| compound | case | theory | remark | result |
|---|---|---|---|---|
| gas-phase dissociation CF3CF=CHF⁻ → CHF=CF + CF3⁻ | parent molecule: (Z)-1,2,3,3,3-pentafluoropropene | ωB97M-V//ωB97X-D3(BJ) | not checked against measurements; the ion is twisted about the double bond; the ion is at best metastable | dissociation energy at 0 K 2.90 eV |
| MgCp2 adsorbed on amorphous SiO2 with 4.1 OH per nm² | molecular adsorption, coverage 0.69 nm⁻² | ωB97M-V//r²SCAN+rVV10 | the same calculation in r2SCAN+rVV10 missed its lab check; partly dissociated, with a bond stretched by over 18%; one small patch, and a learned potential made the glass; the surface is metastable, as it has a lower form | adsorption energy (negative if bound) -0.90 eV |